Computed values

O vacancy in the vicinity of the a-InGaZn4O7/a-HfO2 interface, 5.4 Å into the amorphous HfO2 from interface 1, at a site bonded to 3 Hf by DFT-HSE06 (remark: one site in one model; the defect moves or rebonds away from this site) → net spin moment (charge state +2) 0.00 μB, shortest distance across the vacancy, Hf-Hf (charge state +2) 3.28 Å